Simulation summary

crystal  space group  functional  result
Pd2PtAu  R-3m, no. 166  r²SCAN  electric field gradient (EFG) Vzz at palladium nuclei -2.03 ×10²¹ V/m²; ηQ(Pd) 0.00; magnitude of the Pd quadrupole coupling constant 32.5 MHz; highest zero-field quadrupole resonance frequency of the Pd nuclei 9.74 MHz
Ti8Ge2Sb  C2/m  r²SCAN  electric field gradient (EFG) Vzz at germanium nuclei 4.98 ×10²¹ V/m²; ηQ(Ge) 0.38; magnitude of the Ge quadrupole coupling constant 23.6 MHz; highest zero-field quadrupole resonance frequency of the Ge nuclei 3.89 MHz; electric field gradient (EFG) Vzz at antimony nuclei -7.21 ×10²¹ V/m²; ηQ(Sb) 0.26
Sr2RhTiO6  Fm-3m, no. 225  r²SCAN  electric field gradient (EFG) Vzz at strontium nuclei 0.00 ×10²¹ V/m²; electric field gradient (EFG) Vzz at rhodium nuclei 0.00 ×10²¹ V/m²; electric field gradient (EFG) Vzz at titanium nuclei 0.00 ×10²¹ V/m²; electric field gradient (EFG) Vzz at oxygen nuclei 8.15 ×10²¹ V/m²; ηQ(O) 0.00; magnitude of the O quadrupole coupling constant 5.04 MHz
Ca4Zn2Ga  R-3m, no. 166  r²SCAN  electric field gradient (EFG) Vzz at zinc nuclei -0.81 ×10²¹ V/m²; ηQ(Zn) 0.00; magnitude of the Zn quadrupole coupling constant 2.39 MHz; highest zero-field quadrupole resonance frequency of the Zn nuclei 0.718 MHz; electric field gradient (EFG) Vzz at gallium nuclei 0.14 ×10²¹ V/m²; ηQ(Ga) 0.00
ordered Mg0.25Zn0.75Cu  P4/mmm, no. 123  r²SCAN  electric field gradient (EFG) Vzz at magnesium nuclei -0.14 ×10²¹ V/m²; ηQ(Mg) 0.00; magnitude of the Mg quadrupole coupling constant 0.671 MHz; highest zero-field quadrupole resonance frequency of the Mg nuclei 0.201 MHz; electric field gradient (EFG) Vzz at copper nuclei 0.59 ×10²¹ V/m²; ηQ(Cu) 0.80
YCo5P3  Cmcm, no. 63  r²SCAN  electric field gradient (EFG) Vzz at yttrium nuclei -0.92 ×10²¹ V/m²; ηQ(Y) 0.90
BaSn(AsO4)2  P-3, no. 147  r²SCAN  electric field gradient (EFG) Vzz at barium nuclei 7.71 ×10²¹ V/m²; ηQ(Ba) 0.00; magnitude of the Ba quadrupole coupling constant 44.0 MHz; highest zero-field quadrupole resonance frequency of the Ba nuclei 22.0 MHz; electric field gradient (EFG) Vzz at tin nuclei -3.77 ×10²¹ V/m²; ηQ(Sn) 0.00
SiAsS  P-1, no. 2  r2SCAN+rVV10  electric field gradient (EFG) Vzz at sulfur nuclei -13.0 ×10²¹ V/m²; ηQ(S) 0.53; magnitude of the S quadrupole coupling constant 21.8 MHz; highest zero-field quadrupole resonance frequency of the S nuclei 11.4 MHz
CuAlGeS4  I-4, no. 82  r²SCAN  electric field gradient (EFG) Vzz at sulfur nuclei 13.1 ×10²¹ V/m²; ηQ(S) 0.76; magnitude of the S quadrupole coupling constant 22.0 MHz; highest zero-field quadrupole resonance frequency of the S nuclei 12.0 MHz
C11H8N2OPbS  P-1  r2SCAN+rVV10  electric field gradient (EFG) Vzz at sulfur nuclei 20.4 ×10²¹ V/m²; ηQ(S) 0.07; magnitude of the S quadrupole coupling constant 34.2 MHz; highest zero-field quadrupole resonance frequency of the S nuclei 17.1 MHz
ordered Ba0.5Sr0.5Ag5  Pmmm, no. 47  r²SCAN  electric field gradient (EFG) Vzz at barium nuclei 8.37 ×10²¹ V/m²; ηQ(Ba) 0.05; magnitude of the Ba quadrupole coupling constant 47.8 MHz; highest zero-field quadrupole resonance frequency of the Ba nuclei 23.9 MHz; electric field gradient (EFG) Vzz at strontium nuclei 4.80 ×10²¹ V/m²; ηQ(Sr) 0.00
MgCuAs  P63mc  r²SCAN  electric field gradient (EFG) Vzz at magnesium nuclei 0.58 ×10²¹ V/m²; ηQ(Mg) 0.00; magnitude of the Mg quadrupole coupling constant 2.79 MHz; highest zero-field quadrupole resonance frequency of the Mg nuclei 0.838 MHz; electric field gradient (EFG) Vzz at copper nuclei 0.053 ×10²¹ V/m²; ηQ(Cu) 0.00